Sr2Mg(BO3)2 (C2/m) was studied in ensemble Monte Carlo (on r²SCAN's valleys corrected by HSE06), where its electron drift velocity vd at E = 300 kV/cm equals 0.94 10⁷ cm/s.